LDA predicts that B2 silver chloride has a relative energy (rocksalt phase = 0) of 124.3 meV/atom.